Simulation summary

Q: What does r2SCAN+rVV10//rev-vdW-DF2 give for I elimination from cyclo[C(CH$_{3}$)(SiI$_{3}$)CHCHCHCH]* to cyclo[C(CH$_{3}$)(SiI$_{2}$)CHCHCHCH]* + I* on HfSi(210) with Si termination (axes b < c < a) (remark: not checked against measurements; an adsorbate has partly split)?
A: The reaction energy for separately adsorbed reactants and products is -1.68 eV.

Q: What does RPBE//r2SCAN+rVV10 give for the ligand transfer F* + HCOOH → HCOO* + HF, which hands HCOO to a top Zr atom (originally bonded to 6 F) on (-111) surface of β-ZrF$_{4}$ (A = 1.80 nm² per surface cell) (remark: not checked against measurements; the product has a lower form)?
A: The E$_{rxn}$, isolated reactants to isolated products is 0.71 eV and the desorption energy of the gaseous reaction product is -0.19 eV.